clean (110) surface of tungsten, HfCl4 adsorbed on a full inhibitor layer of benzenethiol (bound by PhSH → C6H5S* + ½ H2; 2.0 per nm²), less one molecule per cell,, 1.48 nm² cell | transition-state theory on r2SCAN+rVV10 (remark: not checked against measurements; with estimated vibrations) | Arrhenius activation energy for molecular desorption (250 °C) 3.13 eV | log10 of the desorption prefactor of the molecularly adsorbed species in s⁻¹ at 250 °C 18.3 | log10(k_des/s⁻¹) for molecular desorption at 150 °C -19.0 | log10(k_des/s⁻¹) for molecular desorption at 250 °C -11.9 | log10(k_des/s⁻¹) for molecular desorption at 350 °C -7.0
clean (111) surface of copper, bis(ethylcyclopentadienyl)ruthenium adsorbed on a full inhibitor layer of 1,2-ethanedithiol (bound by ethanedithiol → C2H5S2* + ½ H2; 6.1 per nm²), less one molecule per cell,, 1.48 nm² cell | transition-state theory on optB88-vdW//r2SCAN+rVV10 (remark: not checked against measurements; the reference layer relaxed to a lower form; with estimated vibrations) | Arrhenius activation energy for molecular desorption (250 °C) 0.94 eV | log10(k_des/s⁻¹) for molecular desorption at 150 °C 7.1 | log10(k_des/s⁻¹) for molecular desorption at 250 °C 9.2 | log10(k_des/s⁻¹) for molecular desorption at 350 °C 10.7
clean (100) surface of TiN, reaction [C7H8N]* + Ru(EtCp)2 → EtCp* + [C7H8N]Ru(EtCp) (Ru(EtCp)2 = bis(ethylcyclopentadienyl)ruthenium) at a full inhibitor layer of p-toluidine (bound by toluidine → C7H8N* + ½ H2; 5.6 per nm²), 1.78 nm² cell, gas at 10 Pa | transition-state theory on rev-vdW-DF2//r2SCAN+rVV10 (remark: not checked against measurements; a surface atom is drawn up, over an unknown barrier; an inhibitor lifts off the surface, over an unknown barrier; from a constrained structure, not a true saddle; its electronic state is in doubt; with estimated vibrations) | log10 of the first-order rate constant for reaction of the adsorbed species, in s⁻¹, at 250 °C -69.1
methylated amorphous SiO2 (a model of SiOCH), with 2.8 Si-CH3 and 1.4 OH per nm², carrying the product of O-H* + Mo(cht)(CO)3 → O-Mo(CO)3(cht·H)*, reaction Mo(CO)3(cht·H)* + H2 → MoH(CO)3(cht·H)* + H* (with that H on an atom that held the fragment), 1.45 nm² cell, gas at 10 Pa | transition-state theory on HSE06-D3(BJ)//r2SCAN+rVV10 (remark: not checked against measurements; a higher saddle may lie on the way; one patch of a glass that a learned potential made; the precursor's own reaction is doubtful; the slab may have a lower form; with estimated vibrations) | log10 of the first-order rate constant for reaction of the adsorbed species, in s⁻¹, at 250 °C 0.9
fluorine-functionalized amorphous HfO₂ at a coverage of 6.7 F/nm², reaction MoCl5 → MoCl4* + Cl* at a full inhibitor layer of (dimethylamino)trimethylsilane (bound by SiMe3(NMe2) + F* → C2H6N* + SiC3H9F; 2.5 per nm²), 1.19 nm² cell | HSE06-D3(BJ)//r2SCAN+rVV10 (remark: not checked against measurements; a surface atom is drawn up, over an unknown barrier; one patch of a glass that a learned potential made; the slab has a lower form) | reaction energy from the separated reactants to the adsorbed products -1.90 eV
O-precovered Ru(0001) (θ = 0.25 ML, hcp hollows, 2×2 structure), HfCl4 adsorbed on a full inhibitor layer of (dimethylamino)trimethylsilane (bound by SiMe3(NMe2) → SiC3H9* + C2H6N*; 1.1 per nm²), less one molecule per cell,, 1.76 nm² cell, gas at 10 Pa | transition-state theory on rev-vdW-DF2//r2SCAN+rVV10 (remark: not checked against measurements; with estimated vibrations) | log10 of the equilibrium fractional coverage by the intact molecule at 250 °C, ignoring reactions 0.0